Computed values

Al3VHfSc [R3m, no. 160], (21-31) facet by r²SCAN → surface energy γ 1.9 J/m²
Hf2MgO5 [Cmcm, no. 63], (110) facet by r²SCAN → surface energy γ 1.0 J/m²